Simulation summary

Task: estimate the PET-OMat-S (machine-learned potential) result for orthorhombic magnesium silicon nitride (Pna21) (uniaxial strain ∥ [100]: +2%).
Answer: V/N 11.0 Å³/atom

Q: What does LDA give for β-Sn3N4 (P63/m)?
A: The V/N is 15.9 Å³/atom.